DFT results

Task: estimate the r2SCAN+rVV10 result for tetragonal CsK$_{2}$TaPo$_{4}$ [#121].
Answer: valence-band separation E$_{v1}$ − E$_{v2}$ 0.15 eV